We ran PBEsol on an ultrathin sheet of ZrSSe (+0.5% biaxial strain in its plane) and found that its lowest optical phonon at the zone centre (negative if imaginary) is 114.8 cm⁻¹. We ran HSE06@PBE on Au2CsBr3 [Cmcm] (on the lattice of CsAu2I3) and found that its calculated smallest direct gap is 2.454 eV. When AlB5N3Sb3 [C2] is calculated with PBE+D3(BJ), the lattice constant a is 8.820 Å, the lattice constant b is 5.060 Å, the lattice constant c is 9.974 Å, the density is 3.689 g/cm³, the mean distance to the nearest neighbour is 1.695 Å and the β of the conventional cell is 99.06 °. When ordered Hg0.5Zn0.5Se [R3m] is calculated with PBE0, the calculated band gap is 1.28 eV. We ran PBEsol on Ge2SeTe [P4/mmm] (remark: without LO-TO splitting) and found that its highest zone-center phonon is 102 cm-1. We ran MACE-MPA-0 (machine-learned potential) on VSrS3 [P63/mmc] and found that its volume is 21.0 Å³/atom. We ran rev-vdW-DF2 on YGa2BN4 [P3m1] and found that its volume is 10.9 Å³/atom. When rutile GeO2 is calculated with PBEsol, the electron effective mass is 0.23 m_e. When Ir2RhAl3 [P4/mmm] is calculated with PBEsol, the volume is 13.3 Å³/atom. We ran MACE-MPA-0 (machine-learned potential) on ordered PbS0.875Se0.125 [P2/m] (+0.75% biaxial strain in the (001) plane) and found that its volume is 27.8 Å³/atom. When AlFeMnSb [P21] (+3% uniaxial strain along [001], other dimensions held) is calculated with PBE, the mean distance to the nearest neighbour is 2.518 Å, the shortest distance from Al to its first shell of neighbours is 2.467 Å and the longest distance from Al to its first shell of neighbours is 3.172 Å. We ran PBEsol on VRuO4 [Cmmm] (-1.5% biaxial strain in the (001) plane) and found that its longest distance from V to its first shell of neighbours is 1.888 Å and its strain normal to the (001) plane is 1.715 %. We ran r2SCAN on Fe3Co10Pd [P3m1] (remark: doubtful: it includes the strain energy of another functional's geometry) and found that its formation energy is 0.08 eV/atom. We ran r2SCAN on V2MoHfS8 [P2/m] (remark: doubtful: it includes the strain energy of another functional's geometry) and found that its formation energy is -0.93 eV/atom. We ran PBE on Hg2Pr [P6/mmm] (+2.4% shear strain between [1-100] and [0001]) (remark: not the ground state) and found that its mean distance to the nearest neighbour is 3.104 Å, its shortest distance from Pr to its first shell of neighbours is 3.376 Å and its longest distance from Pr to its first shell of neighbours is 3.450 Å. We ran PBEsol on GaB2As3 [P3m1] and found that its volume is 16.4 Å³/atom. When NiCo2RuSi8 [P2/m] (+1% biaxial strain in the (001) plane) is calculated with SCAN (remark: doubtful: the average over energy may be far from the value at the Fermi level itself, and can even change the other way), the density of states within about 0.4 eV of the Fermi level is 0.317 states/eV per atom. When calcite-type ScBO3 is calculated with PBEsol, the electron effective mass is 1.42 m_e. When NiCo3Si8 [Pmmm] (+1% biaxial strain in the (001) plane) is calculated with PBEsol, the volume is 12.7 Å³/atom. We ran LDA on L10 PtFe [P4/mmm] (-1% biaxial strain in the (001) plane) and found that its calculated band gap is 0.00 eV. We ran PET-OMat-S (machine-learned potential) on Al4In2NP5 [Cm] (+1.5% uniaxial strain along [100]) and found that its energy relative to the unstrained cell is 1.593 meV/atom and its uniaxial stress, positive in tension is 1.685 GPa. When TaPb2FeO6 [C2/m] is calculated with PBEsol, the calculated band gap is 0.22 eV. When PbMgSeTe [R3m] (on the lattice of PbCdSeTe) is calculated with HSE06, the calculated smallest direct gap is 1.404 eV. When Co3Pd [R-3m] (-3% biaxial strain in the (0001) plane, other dimensions held) is calculated with PBEsol, the magnetic moment is 1.31 μB/atom. We ran rigid-ion Morse (force field) on Zn2Mg5O7 [I4/mmm] (+2.4% uniaxial strain along [001], other dimensions held) and found that its energy relative to the unstrained cell is 4.552 meV/atom and its uniaxial stress, positive in tension is 6.118 GPa. When MgB2HfO6 [R-3] is calculated with LDA (VWN), the calculated smallest direct gap is 5.000 eV. When GeZnSnO4 [Pmma] is calculated with r2SCAN, the calculated band gap is 0.27 eV. When PbHgMn4 [P-6m2] (+2.4% biaxial strain in the (10-10) plane) is calculated with PBEsol (remark: doubtful), the energy relative to the unstrained cell is 8.131 meV/atom. When SnMnTlF7 [Cmcm] is calculated with PBE+U, the largest spin moment on one atom is 4.680 μB. We ran rSCAN on CaLaAuSi3 [Amm2] (remark: doubtful) and found that its density of states within about 0.4 eV of the Fermi level is 0.356 states/eV per atom. When NaAuRe2O8 [I-4] (at 6 GPa) is calculated with PBEsol, the electron effective mass is 0.74 m_e. We ran PBE on Al6Co7Ti4 [Im-3m] (remark: doubtful: it includes the strain energy of another functional's geometry) and found that its formation energy is -0.35 eV/atom.